DFT results

strontium tin phosphide (SrSnP) in No. 129 by r²SCAN -> near-Fermi-level density of states (DOS, window half-width ≈ 0.2 eV) 0.263 states/eV per atom, Drude plasma energy ħω_p averaged over directions 4.109 eV, Drude plasma frequency for light polarized in the basal plane 4.869 eV, ω$_{p}$ ∥ c 1.801 eV, ⟨ρλ⟩ (orientational average) 26.52 10⁻¹⁶ Ω m², ρλ figure of merit for basal-plane transport 19.73 10⁻¹⁶ Ω m²